Computed values

HSE06 hybrid DFT predicts that the (010) surface of CuZn3Ga (space group Cmcm) (11.5 Å film) (remark: doubtful: it includes the strain energy of another functional's geometry) has a surface energy of 1.0 J/m2.
r2SCAN meta-GGA predicts that La2Cu3Ga4Al (space group P-4m2) has a density of states within about 0.4 eV of the Fermi level of 0.441 states/eV per atom.